DFT results

Calculations on the (001) surface of ScPtGa (Pnma) (ending in Sc over Pt) with r2SCAN meta-GGA yield a change in distance of the outermost Sc atoms from the slab midplane on relaxation of -0.38 Å.